Computed values

PbNb$_2$O$_6$ (space group C2/c, no. 15) | Boltzmann equation in r2SCAN | fractional contribution of intermode tunnelling to κ$_{ph}$ at T = 300 K from the phonon Boltzmann equation in r2SCAN: 15.13 % | κ$_L$ anisotropy (max/min) at 300 K from the r²SCAN phonon BTE: 1.59 | minimum over directions of the lattice thermal conductivity κ$_l$ at 300 K from r2SCAN Boltzmann transport: 2.33 W m-1 K-1 | average relative linewidth ⟨Γ/ω⟩ at 300 K from the r2SCAN phonon Boltzmann equation: 2.65 % | Tr(κ$_L$)/3 (r2SCAN, T = 300 K): 3.05 W m-1 K-1